## TaSiAs [P4/nmm], Ge substituting for Si, 1 in 8
PBE results
density of states within about 0.4 eV of the Fermi level: 0.244 states/eV per atom

## AuGa [C2, No. 5]
PBEsol results
remark: doubtful: the k-mesh, or the interpolation on it, may be too coarse
density of states within about 0.4 eV of the Fermi level: 0.262 states/eV per atom

## TaFe3 [Fm-3m]
PBE results
density of states within about 0.4 eV of the Fermi level: 0.625 states/eV per atom
spin polarisation near the Fermi level: 0.28 %
shear modulus (Hill average): 83.68 GPa
Young's modulus (Hill average): 222.0 GPa
highest zone-centre vibration of the computed cell: 240.5 cm⁻¹
largest spin moment on one atom: 2.593 μB

## MoVS4 [P-3m1, No. 164], Br_S (site 4 of 4), 4.17% Br-doped
r2SCAN+D3(BJ) results
density of states within about 0.4 eV of the Fermi level: 0.235 states/eV per atom
spin polarisation near the Fermi level: -24.44 %
net spin moment of the cell: 5.073 μB
largest spin moment on one atom: 0.832 μB

## Mo7CrN8 [Cm]
PBE results
density of states within about 0.4 eV of the Fermi level: 0.441 states/eV per atom

## Nb3CN2 [I4/mmm], Ta substituting for Nb (next to 1 C and 5 N), 3.7% Ta
PBEsol results
density of states within about 0.4 eV of the Fermi level: 0.451 states/eV per atom

## Co3V2Si4 [P-3m1, No. 164]
PBEsol results
density of states within about 0.4 eV of the Fermi level: 0.496 states/eV per atom

## FeCoGaAl [P4mm, No. 99]
PBE results
density of states within about 0.4 eV of the Fermi level: 0.755 states/eV per atom
spin polarisation near the Fermi level: -37.02 %
largest spin moment on one atom: 0.520 μB

## TaCrAlC [P-3m1], Ti substituting for Ta, 25% Ti
LDA results
remark: doubtful: the average over energy may be far from the value at the Fermi level itself, and can even change the other way
density of states within about 0.4 eV of the Fermi level: 0.579 states/eV per atom

## ReRuB4 [P-6m2, No. 187], V_B^{0} (site 2 of 2), simulation box of 24 atoms
r2SCAN results
density of states within about 0.4 eV of the Fermi level: 0.259 states/eV per atom

## ScLiSn [F-43m, No. 216], Sc_Sn^{0}, simulation box of 24 atoms
PBE results
density of states within about 0.4 eV of the Fermi level: 0.586 states/eV per atom

## CaNi4PbSi2 [P-6m2, No. 187], Si_Pb^{0}, simulation box of 32 atoms
PBE results
density of states within about 0.4 eV of the Fermi level: 0.597 states/eV per atom

## Si2CGe [Pm], neutral Ge vacancy (site 1 of 2), 32-atom cell
PBEsol results
density of states within about 0.4 eV of the Fermi level: 0.184 states/eV per atom

## WMoGeSi3 [P4mm], neutral Si-on-Ge antisite, 24-atom cell
LDA results
density of states within about 0.4 eV of the Fermi level: 0.146 states/eV per atom

## HgSiCSe, V_Si^{0} in a sheet, +1.5% in-plane biaxial strain, 36-atom supercell
revPBE+D3(BJ) results
density of states within about 0.4 eV of the Fermi level: 0.350 states/eV per atom

## Zr2CN [P4/mmm, No. 123], N_C^{0}, simulation box of 32 atoms
PBEsol results
density of states within about 0.4 eV of the Fermi level: 0.260 states/eV per atom